{"compound": "YBiZrO4Se", "space_group": "R3m, No. 160", "system": "(11-20) slab", "method": "r2SCAN+rVV10", "surface energy [J/m²]": 0.78}